r2SCAN+U run on TiV2O4 (space group Fd-3m) finished: calculated band gap = 1.32 eV
r2SCAN run on Ni3RhPt3 (space group R-3) finished: magnetic moment = 0.70 μB/atom